Calculated properties

Calculations on alpha-MoCl3 [C2/m] with r²SCAN+rVV10 yield a formation energy from the elements of -1.26 eV atom⁻¹. When it is measured, the formation enthalpy is -403.3 kJ/mol (α, 298.15 K).

Calculations on BiAu2La [P63/mmc] with r2SCAN meta-GGA yield a G of 16 GPa and a Young modulus of 45 GPa.

With GW (G0W0@r²SCAN), we obtain for HfSr2GeO6 [C2/m] (start: r²SCAN) a theoretical E_gap of 7.23 eV.

Calculations on Ta3C2Te2 [P-3m1] with r²SCAN+rVV10 yield a cell volume per atom of 16.9 Å³/atom.

Calculations on BiLu2Sm2Sb [I4mm] with r2SCAN meta-GGA yield a cell volume per atom of 28.9 Å³/atom.

With HSE06 hybrid DFT, we obtain for Lu2RbOF5 [Pm] a theoretical E_gap of 6.61 eV.

With DFT (PBE), we obtain for KLiTe [P63/mmc] a crystallographic density Dx of 3.02 g/cm3, a signed distance to the hull of all other phases (positive above) of 41 meV atom⁻¹ and a cohesive energy per atom of 2.68 eV atom⁻¹.

With HSEsol, we obtain for LiSrAs [P-6m2] a net spin moment of 0.00 μ_B/atom.

Calculations on Ru5La10Br4 [C2/m] with r²SCAN+rVV10 yield a crystallographic density Dx of 6.39 g/cm3, a signed distance to the hull of all other phases (positive above) of 39 meV atom⁻¹, a cohesive energy per atom of 5.16 eV atom⁻¹ and an electronic density of states at the Fermi level N(EF) of 0.50 per eV per atom.

With r2SCAN meta-GGA, we obtain for Na2Ta2CSb2 [I4/mmm] a net spin moment of 0.00 μ_B/atom.

Calculations on UO2Cl2 [Pnma] with r²SCAN+U yield a theoretical Eg^dir of 2.31 eV.

Calculations on NiNb2O6 [P42/mnm] with PBEsol+DMFT at 600 K yield a share of the density of states projected onto magnetic ions at the poorer edge of that gap of 1 %.

With DFT (PBEsol), we obtain for MoBaF5 [C2/c] a cell volume per atom of 19.0 Å³/atom.

Calculations on MnLi2TeO6 [P-31c] with r²SCAN+U, Reuss's bound at 300 K yield a B_Reuss at 300 K at the r2SCAN+U level of 70 GPa.

Calculations on Ta2TeS4 [P-3m1] with r²SCAN+rVV10 yield a formation energy from the elements of -0.95 eV atom⁻¹.

Calculations on CsSbF6 [P3m1] with PBE0 yield a theoretical E_gap of 8.81 eV.